Computed values

HSE06 run on HgGa4As4S in Cm finished: calculated band gap = 1.07 eV